DFT results

borophosphosilicate glass with three B and two P to 14 Si (modelled as Si28B6P4O75), reaction Si-O + HBr → Si-Br + H-O of one molecule with one Si-O bond, mean over 3 typical bonds | rev-vdW-DF2 on r2SCAN+rVV10 geometries (remark: barely checked against measurements; the glass is a bond-switching model; probably about 0.2 eV too low, to judge by coupled cluster on molecules; at some sites the attacked bond doesn't fully break) | energy of the transition state with respect to the separated reactants (free molecule and glass) 1.72 eV | activation energy E_a from the lowest-energy pre-reaction state at the bond 1.96 eV
α-cristobalite SiO2(101) with 4.9 single silanols per nm², reaction O-H* + Ta(NMe2)5 → O-Ta(NMe2)4* + HNMe2 (first ligand exchange), 1.63 nm² cell | RPBE//r2SCAN+rVV10 (remark: r2SCAN+rVV10 missed its lab check on barriers; a lower path may exist; the saddle may be that of another motion) | TS energy vs. separated reactants 0.98 eV | reverse reaction barrier, largest minimum-to-saddle-point rise 0.45 eV
amorphous-phase GeS2, reaction Ge-S + HCl → Ge-Cl + H-S of one molecule with one Ge-S bond, lowest found in a search over such bonds | r2SCAN on r2SCAN+rVV10 geometries (remark: barely checked against measurements; a learned potential made the glass; probably about 0.2 eV too low, to judge by coupled cluster on molecules; the molecule may have easier ways to react; the attacked bond doesn't fully break) | energy of the transition state with respect to the separated reactants (free molecule and glass) 0.16 eV
amorphous SiOCN with 11 at.% H (Si40O40N18C10H14 model), reaction Si-C + H2S → Si-SH + H-C of one molecule with one Si-C bond, at one 1.88 Å bond picked as typical, with the attacked Si bonded to 2 O, 1 N and 1 C, and the leaving C to 2 H and 2 Si at angles of 106°, 106° and 129° to the bond | r2SCAN+rVV10 (remark: barely checked against measurements; the glass is a bond-switching model; probably about 0.2 eV too low, to judge by coupled cluster on molecules) | energy of the transition state with respect to the separated reactants (free molecule and glass) 2.41 eV | activation energy E_a from the lowest-energy pre-reaction state at the bond 1.98 eV
Ge(100)-(2×1) passivated with one H per dimer atom (two per dimer), etch step Br(g) → Br (on its neighbour Ge), with none of the surface's bonds parted (the first reaction of Br• near the Ge-Ge back bond of (*Ge)GeBr3; once the site has reacted with 2 HBr), 1.28 nm² cell | r2SCAN+rVV10 (remark: this method missed its lab check on barriers; a barrierless path may exist; a lower path may exist; another bond may react more easily; its electronic state is in doubt; semilocal DFT tends to lower or remove radicals' barriers; the etchant has already bound at the start; the saddle may be that of another motion; without the halogen atom's spin-orbit coupling) | E_TS relative to the separated reactants -0.82 eV
amorphous Si2N2O with 1.7 × 10¹⁴ NH2/cm², 3.4 × 10¹⁴ OH/cm² and 3.4 × 10¹⁴ NH/cm², etch step (*N)(*O)2Si(NH2) + HF(g) + NH3(g) → (*N)(*O)2SiF + NH3(g) + NH3(g) (HF replacing NH2, with NH3 as the proton's relay), at the Si that starts bonded to O at 1.63, O at 1.64, N at 1.71 and N at 1.72 Å, whose 1.71 Å bond breaks, 1.18 nm² cell | RPBE//r2SCAN+rVV10 (remark: r2SCAN+rVV10 missed its lab check on barriers; a higher saddle may lie on the way; its edge-sharing tetrahedra may be unusually reactive; one patch of a glass that a learned potential made; one site of one small amorphous model; the saddle covers only a later part of the step; the saddle may be that of another motion; the surface is metastable, as it has a lower form) | E_TS (relative to separated reactants) -0.41 eV | effective barrier (largest energy rise from an earlier to a later state along the pathway, including desorption) 0.53 eV
amorphous-phase WO3, reaction W-O + H2 → W-H + H-O of one molecule with one W-O bond, at one 2.02 Å bond picked as typical, with the attacked W bonded to 5 O, and the leaving O to 2 W at an angle of 170° to the bond | PBE0-D3(BJ) on r2SCAN+rVV10 geometries (remark: barely checked against measurements; a learned potential made the glass; its cells are open ones, with large voids; probably about 0.2 eV too low, to judge by coupled cluster on molecules; the search is unsure in glasses with a metal; reducing the cations instead may be far more favourable; the attacked bond doesn't fully break) | energy of the transition state with respect to the separated reactants (free molecule and glass) 1.73 eV | activation energy E_a from the lowest-energy pre-reaction state at the bond 1.88 eV
a-SiCN:H with 21 at.% H (modeled as Si46N32C26H28), reaction Si-H + H2 → Si-H + H2 of one molecule with one Si-H bond, at one 1.49 Å bond picked as typical, with the attacked Si bonded to 1 H, 1 N and 2 C, and the leaving H to 1 Si | r2SCAN+rVV10 (remark: barely checked against measurements; the glass is a bond-switching model; other bonds change too; this glass's gap and easiest reactions may be those of defects; probably about 0.2 eV too low, to judge by coupled cluster on molecules) | energy of the transition state with respect to the separated reactants (free molecule and glass) 2.53 eV | activation energy E_a from the lowest-energy pre-reaction state at the bond 2.39 eV